Simulation summary

* Ca3PdSb2 [Pnma]: r²SCAN + SOC spin-orbit-induced spin splitting in the valence band 0.00 meV, k-linear spin-splitting coefficient of the valence band 0.00 eV Å, magnitude of the conduction-band spin splitting 0.00 meV, conduction-band spin-splitting coefficient α 0.00 eV Å
* Pt5LaSi3 [Cmcm]: r2SCAN meta-GGA electric field gradient Vzz at La 0.76 ×10²¹ V/m², EFG asymmetry parameter η at the La site 0.99, size of the La NMR quadrupolar coupling CQ 3.80 MHz, position of the highest-frequency peak in the lanthanum NQR spectrum 0.727 MHz
* Ta4Nb3Co6 [R-3m]: r2SCAN meta-GGA Co–Co nearest-neighbor distance 2.42 Å, dNN(Nb–Co) 2.55 Å, Ta–Ta nearest-neighbor distance 2.64 Å, dNN(Ta–Co) 2.66 Å, dNN(Ta–Nb) 2.75 Å
* HoSnGe [Cmcm]: r2SCAN meta-GGA plasma frequency ωp 5.38 eV, root mean square (RMS) electron velocity on the Fermi surface 8.15 ×10⁵ m/s, ρ0λ product 15.0 ×10⁻¹⁶ Ω m², smallest intraband plasma frequency 3.52 eV, largest principal plasma frequency 6.69 eV, ρλ product along the best axis 10.2 ×10⁻¹⁶ Ω m²
* Nd7O17Se4Cl3 [P-1]: r2SCAN meta-GGA (remark: 4f levels left out) formation energy relative to the convex hull 0.0 meV per atom, crystal density 5.46 g/cm³
* PdLaGeSi2 [I4mm]: r2SCAN meta-GGA volume per atom 19.1 Å^3/atom
* ZnRh2Zr [P4/mmm]: r2SCAN meta-GGA volume per atom 15.5 Å^3/atom
* Hf2ON2 [P1]: r2SCAN meta-GGA effective mass mn* for electrons 8° away from [011] 0.60 m_e, effective mass mn* for electrons 7° away from [101] 0.70 m_e, effective mass mn* for electrons 10° away from [110] 0.83 m_e
* Rb3LiPu2O6 [C2/m]: r²SCAN+U net magnetization 0.67 μ_B/atom
* Al3Ni2Ba [Cmcm]: r2SCAN meta-GGA ε2^inter(3 eV) 13, ε2^inter(5 eV) 7.4
* Co3Ni3Te8 [R-3m]: r2SCAN meta-GGA average Ni Bader charge 0.04 e, average Co Bader charge 0.14 e, average Te Bader charge -0.07 e
* Pd4AcH6 [P1]: r2SCAN meta-GGA unscreened free-carrier plasma energy ħω_p 3.14 eV, minimum unscreened plasma energy over polarizations 2.65 eV, solar absorptance of an opaque sample 59 %, daylight transmission at 10 nm thickness 42 %, mean ε2 over 800–2500 nm (interband only, no Drude term) 14